Computed values

LDA predicts that Sn2O3 (R-3) (+2.4% biaxial strain in the (0001) plane) has a theoretical smallest direct gap of 2.543 eV.
HSE06 predicts that ordered BeSn$_{0.5}$Ge$_{0.5}$P$_2$ (I-4) ((001) biaxial strain, ε = -1.5%) has a theoretical smallest direct gap of 1.849 eV, an energy relative to the unstrained cell of 4.418 meV/atom and a mean in-plane stress, positive in tension of -2.598 GPa.